First-principles data

Si2Ge3C (Cm) / DFT-PBEsol / density of states within about 0.2 eV of the Fermi level 0.087 states/eV per atom / shear modulus (Hill average) 66.88 GPa / Young's modulus (Hill average) 164.4 GPa / Poisson's ratio (Hill average) 0.229 / Vickers hardness (empirical estimate) 10.10 GPa / longitudinal speed of sound in a polycrystal 6.448 km/s